DFT results

Within BEEF-vdW, $\mathrm{N_{O}}$ (site 1 of 3) in Ca$_2$Co$_3$O$_8$ (space group C2/m, monoclinic) (1 in 16) (remark: doubtful: it includes the strain energy of another functional's geometry) is found to have a substitution energy E$_{sub}$ of 3.50 eV.
$\mathrm{V_{Ru}}^{0}$ in Nb$_2$RuSi$_2$ (space group C2/m, monoclinic) (30-atom cell, from the pure elements) was studied in mBEEF (remark: doubtful: it includes the strain energy of another functional's geometry), where its formation energy E$_f$ equals 3.64 eV.